compound	symmetry	theory	volume [Å³/atom]
Ba15SrThSn15O48	P1	B3LYP	14.7